We ran r2SCAN+SOC on HgTlLiTe2 [C2/m] (remark: doubtful: it includes the strain energy of another functional's geometry) and found that its formation energy per atom is -0.5 eV per atom.
We ran optB88-vdW on AuAgAsPO4 [Pm] (remark: doubtful: it includes the strain energy of another functional's geometry) and found that its formation energy per atom is -0.8 eV per atom.
We ran optPBE-vdW on a sheet of PdTa2Te6 [C2/m] (1 layer) (remark: doubtful: it includes the strain energy of another functional's geometry) and found that its formation energy per atom is -0.2 eV per atom.
When ordered MgTe0.25Se0.25S2.5 [P-1] is calculated with hybrid DFT (HSE06) (remark: doubtful: it includes the strain energy of another functional's geometry), the formation energy per atom is -0.5 eV per atom.
We ran DFT-PBEsol on Co2YGe2 [I4/mmm] and found that its formation energy per atom is -0.7 eV per atom.
When Sn2AuSb [R3m] is calculated with r2SCAN+rVV10 (remark: doubtful: it includes the strain energy of another functional's geometry), the formation energy per atom is 0.0 eV per atom.
When WMo2BaSe3 [P21/m] is calculated with DFT-PBEsol, the formation energy per atom is -0.8 eV per atom.
We ran hybrid DFT (HSE06) on BiCaO3 [R-3] and found that its formation energy per atom is -1.8 eV per atom.
When V2SrBa2O8 [R-3m] is calculated with DFT-PBEsol, the formation energy per atom is -2.9 eV per atom.
We ran r2SCAN+rVV10 on Co2NbTe3 [P21/m] and found that its formation energy per atom is -0.3 eV per atom.
We ran N12 on Ga5InAs3Sb3 [Cm] and found that its formation energy per atom is -0.2 eV per atom.
When Pd2LaCaAs2 [P-3m1] is calculated with PET-OMat-S (machine-learned potential), the formation energy per atom is -1.1 eV per atom.
We ran DFT (r2SCAN) on RbBeF3 [P212121] and found that its formation energy per atom is -3.4 eV per atom.
When HfNiAs2 [P4/nmm] is calculated with PET-OMat-S (machine-learned potential), the formation energy per atom is -0.6 eV per atom.
We ran DFT-PBEsol on TaCd2N3 [C2/m] and found that its formation energy per atom is -0.2 eV per atom.
We ran DFT (r2SCAN) on ordered Cs0.5Rb0.5Ag3Te2 [C2/m] and found that its formation energy per atom is -0.4 eV per atom.
We ran BEEF-vdW on VWS4 [Pmma] and found that its formation energy per atom is -0.9 eV per atom.
When Ga2CuBa8 [C2/m] is calculated with DFT (r2SCAN), the formation energy per atom is -0.1 eV per atom.
We ran r2SCAN+D3(BJ) on a two-dimensional (2D) nanosheet of AgNb2F12 [P-1] (1-layer-thick film) and found that its formation energy per atom is -2.9 eV per atom.
When KSeO4F [P-1] is calculated with DFT (r2SCAN) (remark: doubtful: it includes the strain energy of another functional's geometry), the formation energy per atom is -0.9 eV per atom.
We ran SevenNet-0 (machine-learned potential) on IrCoCuAl [F-43m] and found that its formation energy per atom is -0.3 eV per atom.
When SnPbS2 [Pmmn] is calculated with DFT (r2SCAN) (remark: doubtful: it includes the strain energy of another functional's geometry), the formation energy per atom is -0.5 eV per atom.
We ran DFT (r2SCAN) on In5P3S3 [Pmm2] and found that its formation energy per atom is -0.5 eV per atom.
We ran DFT-PBEsol on KTlInTiCl6 [R3] and found that its formation energy per atom is -1.4 eV per atom.
We ran SCAN+rVV10 on Sn2Pt3SeS9 [Cm] (remark: doubtful: it includes the strain energy of another functional's geometry) and found that its formation energy per atom is -0.5 eV per atom.
We ran hybrid DFT (HSE06) on Ni2CoFe [P-3m1] (remark: doubtful: it includes the strain energy of another functional's geometry) and found that its formation energy per atom is 0.0 eV per atom.
When HgAuS [C2/m] is calculated with DFT (r2SCAN), the formation energy per atom is -0.2 eV per atom.
When Y3CuSiS7 [P63] is calculated with r2SCAN+rVV10 (remark: doubtful: it includes the strain energy of another functional's geometry), the formation energy per atom is -1.9 eV per atom.
We ran DFT (r2SCAN) on TlIn3Ga4C6 [Pm] and found that its formation energy per atom is 0.8 eV per atom.
We ran DFT-PBEsol on ordered Y2PTe0.75Se0.25 [Imm2] and found that its formation energy per atom is -1.7 eV per atom.
When BaCuSi [P4/nmm] is calculated with DFT-PBEsol, the formation energy per atom is -0.3 eV per atom.
When ZnAgPt2Sc4 [R-3m] is calculated with r2SCAN+SOC (remark: doubtful: it includes the strain energy of another functional's geometry), the formation energy per atom is -0.9 eV per atom.